Simulation summary

Ga₂Ti₂O₇ (space group C2/m) | r²SCAN | energy given off on taking up solid Cu: 0.00 eV per Cu atom | mass that the first step takes up as Cu: 0.0 %
La2Co3Si5 (space group Ibam) | r²SCAN (remark: the crystal is unstable) | energy given off on taking up solid Cu: 1.23 eV per Cu atom